DFT results

| compound | space group | method | relative change in magnetic moment per unit volumetric strain, (dM/M)/(dV/V) | bulk modulus under hydrostatic loading [GPa] |
|---|---|---|---|---|
| FeN2Se2 | C2/m, No. 12 | r2SCAN+rVV10 | 0.41 | 13.4 |
| Mn6FeCo5 | Immm | DFT (r2SCAN) | 0.56 | 170 |
| CrTi5 | Cmmm, No. 65 | DFT (r2SCAN) | 1.09 | 105 |
| Bi2NiTi4 | I4/mcm, No. 140 | DFT (r2SCAN) | 2.22 | 87.6 |
| NiPdPt | Cmcm | DFT (r2SCAN) | 0.13 | 195 |
| Ag2ZrY3 | P4/mmm, No. 123 | DFT (r2SCAN) | 2.95 | 65.3 |
| Pt6CrW | P4/mmm, No. 123 | DFT (r2SCAN) | 0.06 | 256 |
| PtRhNi2 | I-4m2, No. 119 | DFT (r2SCAN) | 0.69 | 235 |